crystal, space group, case, functional, remark, result
IrLiSiZr, "F-43m, cubic", -, HSE06 hybrid DFT, -, volume 14.6 Å³/atom
Pd3V2, "I4/mmm, tetragonal", +3% strain applied along the [110] axis, BLYP, -, calculated band gap 0.00 eV
pre-perovskite O3PbTi, -, at 5 GPa, r2SCAN meta-GGA, -, mean electron effective mass 1.07 m_e
Bi9Cd4Sr9, "Pbam, orthorhombic", "(010) biaxial strain, ε = +1%", r2SCAN meta-GGA, -, calculated band gap 0.00 eV
Al10TiW, "P312, trigonal", -, HSE06 hybrid DFT, doubtful, net magnetic moment 0.11 μB/atom
Cd3Zn5Se4Te4, R3m, -2.25% uniaxial strain along [0001], DFT (PBEsol), -, "energy relative to the unstrained cell 3.345 meV/atom; uniaxial stress, positive in tension -1.652 GPa"
Cd2Hg2STe3, "P1, triclinic", -3% strain applied along the [001] axis, r2SCAN meta-GGA, -, "energy relative to the unstrained cell 2.161 meV/atom; uniaxial stress, positive in tension -0.644 GPa"
FeCo7, Cmmm, -, rMS-RPBEl, -, calculated band gap 0.00 eV
Nb2V3N5, P-6m2, -, PET-OMat-S (machine-learned potential), -, bulk modulus 331 GPa
AgCoTa, "Cmcm, orthorhombic", +0.8% strain applied along the [010] axis, DFT (PBEsol), -, calculated band gap 0.00 eV
LaNiSnSi, Cmcm, -, TASK, -, density of states within about 0.2 eV of the Fermi level 0.355 states/eV per atom
Y2Rh5P2, P4/mmm, -, PET-OMat-S (machine-learned potential), -, lowest optical phonon at the zone centre (negative if imaginary) 94.33 cm⁻¹
As4Ca3N2Sr3, "P-62m, hexagonal", -, PET-OMAD-S+D3(BJ) (machine-learned potential), -, volume 22.5 Å³/atom
Ca2N2Ni, "I4/mmm, tetragonal", [001]–[110] shear strain: +3.6%, mBJ, -, calculated band gap 1.69 eV
Ba6CdIn3Zn2, "Immm, orthorhombic", -, PET-OMat-S (machine-learned potential), -, formation energy -0.32 eV/atom
Ag9NiTa2, "I4/mmm, tetragonal", "I4/mmm ordering, 67% unlike pairs", r2SCAN+rVV10, -, net magnetic moment 0.22 μB/atom